Computed values

1. La3AgO6 in P2/m, (110) surface, 6.4 Å film: hybrid DFT (HSE06) calculated energy band gap 2.78 eV
2. Fe1 Ir1 Pt6 (100) surface in I4/mmm, 9.6 Å thin film: hybrid DFT (HSE06) calculated energy band gap 0.00 eV
3. HfNiGe in F-43m, (110) surface, 12.3 Å film: r2SCAN+rVV10 ionization energy 4.23 eV
4. TiRuIrSn in I-4m2: AM05 density of states within about 0.4 eV of the Fermi energy 0.389 states/eV per atom
5. Ta$_{2}$Mo$_{3}$ in I4/mmm, substitutional vanadium impurity at the Mo site (14-fold site), 1 out of 15: r2SCAN+SOC ΔE$_{sub}$ 0.23 eV
6. GeSi$_{6}$C (11$\bar{2}$0) in R3m, d$_{slab}$ = 9.2 Å: DFT (LDA) (remark: doubtful: it includes the strain energy of another functional's geometry) surface formation energy 1.35 J/m2
7. SrCa$_{3}$Ag$_{4}$ in Pmm2, point defect Vac$_\text{Ag}$[0] (next to 2 Ag, 5 Ca and 2 Sr), 32-site supercell: TASK density of states within about 0.4 eV of the Fermi energy 0.516 states/eV per atom
8. ordered In0.2Ga0.2Al0.6P (11-20) surface in R3m, 7.8 Å thin film: LAK electron affinity (EA) 3.98 eV
9. Y$_{8}$C$_{2}$Bi$_{3}$Sb in Amm2: hybrid DFT (HSE06) (remark: doubtful: the smearing may have much effect on the result) enthalpy of mixing ΔH$_{mix}$ from the I4/mmm end members Y$_{4}$CSb$_{2}$ and Y$_{4}$CBi$_{2}$ 0.497 meV atom⁻¹
10. BaMgAu2, (11-20) film, about 14 Å thick (on the ordered crystal's own axes), with Cu for the outermost Au: DFT (r2SCAN) work function φ 2.94 eV
11. TaNb$_{2}$WS$_{8}$ in Pmm2, point defect Cl$_\text{S}$ (next to 1 Nb and 2 Ta), 1 out of 16: r2SCAN+D3(BJ) density of states within about 0.4 eV of the Fermi energy 0.406 states/eV per atom
12. Ba$_{2}$CaS$_{3}$ in P$\bar{3}$m1, point defect Cs$_\text{Ba}$, 1 out of 8: hybrid DFT (HSE06) calculated largest gap near E$_{F}$ 3.096 eV, calculated energy gap between occupied and unoccupied states 0.000 eV
13. W8Cr in I4/mmm, neutral W vacancy (14-fold site), 27-atom cell, W-rich: DFT-PBEsol (remark: doubtful) energy of formation 3.49 eV
14. Ir7Cu in Fm-3m, Li substituting for Cu, 1 in 4: DFT-PBEsol density of states within about 0.4 eV of the Fermi energy 1.062 states/eV per atom
15. Zr$_{2}$Fe$_{3}$Ni in P6$_{3}$/mmc, point defect Vac$_\text{Zr}$[0], 36-site supercell: DFT-PBEsol (remark: doubtful) mean outward displacement of first-shell atoms from the defect site -0.048 angstrom, largest atomic shift in the host crystal 0.439 angstrom
16. Cr$_{5}$Fe$_{3}$ in Cmmm: TASK magnetic moment per atom 0.91 μB/atom